Co2PtGe (space group Fm-3m) by DFT-PBE (remark: without LO-TO splitting) => highest Γ-point phonon frequency 206 1/cm
AuBiS2 (space group P3m1) by DFT-PBEsol => a 4.175 angstrom, unit-cell parameter c 6.892 angstrom, density ρ 7.502 g/cc, mean nearest-neighbor separation 2.574 angstrom
KYTi2O6 (space group P4/mmm) by DFT (LDA) => calculated lowest direct band-gap energy E_dir 1.996 eV
AgAu3C8 (space group Amm2) by rev-vdW-DF2 => average volume per atom 12.8 Å³ per atom